When a neutral Hf interstitial in Ca2HfPt4Ga3 (P-4m2) (30-atom cell, from the pure elements) is calculated with r2SCAN+SOC (remark: doubtful: it includes the strain energy of another functional's geometry), the defect formation energy is 2.6 eV.
We ran HSE06 on a neutral V_{Ag} center in Ag2 Al9 Ti1 (P4/mmm) (pure-element reservoirs, 48-atom supercell) (remark: doubtful: it includes the strain energy of another functional's geometry) and found that its defect formation energy is 0.0 eV.